We ran GGA-PBEsol on a (1 0 0) slab of monoclinic Cu-Al compound CuAl$_{11}$ (C2/m) (14.5 Å thick) and found that its mean density of states in a window of roughly ±0.2 eV centred on E$_F$ is 0.442 states/eV per atom.
When a (1 1 0) slab of NaCl-type GdP (10.0 Å thick) is calculated with LDA (VWN), the mean density of states in a window of roughly ±0.2 eV centred on E$_F$ is 0.329 states/eV per atom and the highest spin magnetic moment among all atomic sites is 6.969 μ_B.